Simulation summary

We ran r2SCAN on CaPdSi3 [No. 107] and found that its average Bader volume per Ca atom is 13.3 Å^3, its average Bader volume per Pd atom is 22.2 Å^3 and its average Bader volume per Si atom is 17.5 Å^3.